Formula; System; Method; Remark; Result
free-standing monolayer h-BN with a Stone-Wales defect and one adsorbed Au atom; landing site when arriving from above, periodic 72-atom sheet; r²SCAN+rVV10; the atom heals the defect; "highest filled level relative to the vacuum (on the atom's side) -4.86 eV; lowest empty level relative to the vacuum (on the atom's side) -3.57 eV"
one Ir atom on suspended single-layer 1H-WSe2 with two vertically aligned Se vacancies, one per face; adatom at its adsorption site, supercell with 79 sheet atoms; HSE06+rVV10 on r²SCAN+rVV10 geometries; -; "highest filled level relative to the vacuum (on the atom's side) -5.35 eV; lowest empty level relative to the vacuum (on the atom's side) -3.92 eV"
Cu adatom on a free-standing 1H-MoS2 monolayer with a nearest-neighbour S divacancy in the top layer; landing site when arriving from above, periodic 79-atom sheet; HSE06+rVV10 on r²SCAN+rVV10 geometries; -; "highest filled level relative to the vacuum (on the atom's side) -5.59 eV; lowest empty level relative to the vacuum (on the atom's side) -4.73 eV"
one Sb atom on suspended single-layer 1H-WS2 with two vertically aligned S vacancies, one per face; adatom at its adsorption site, supercell with 79 sheet atoms; r²SCAN+rVV10; -; "highest filled level relative to the vacuum (on the atom's side) -5.69 eV; lowest empty level relative to the vacuum (on the atom's side) -5.34 eV"
free-standing monolayer GaS with one S vacancy in the upper face; in a periodic sheet of 63 atoms; r²SCAN+rVV10; -; "highest filled level relative to the vacuum (upper face) -6.12 eV; lowest empty level relative to the vacuum (upper face) -4.05 eV"
free-standing monolayer h-BN with a Stone-Wales defect and one adsorbed Mn atom; landing site when arriving from above, periodic 72-atom sheet; r²SCAN+rVV10; the atom heals the defect; "highest filled level relative to the vacuum (on the atom's side) -3.90 eV; lowest empty level relative to the vacuum (on the atom's side) -2.26 eV"
W single atom + V_S(top) + V_S(bottom), nearest pair, in free-standing 1T-SnS2 monolayer; adatom at its adsorption site, supercell with 46 sheet atoms; HSE06+rVV10 on r²SCAN+rVV10 geometries; -; "highest filled level relative to the vacuum (on the atom's side) -6.16 eV; lowest empty level relative to the vacuum (on the atom's side) -4.93 eV"
single Sr adatom on a free-standing pristine 1H-MoTe2 monolayer; adatom at its adsorption site, supercell with 63 sheet atoms; HSE06+rVV10 on r²SCAN+rVV10 geometries; -; "highest filled level relative to the vacuum (on the atom's side) -3.49 eV; lowest empty level relative to the vacuum (on the atom's side) -3.13 eV"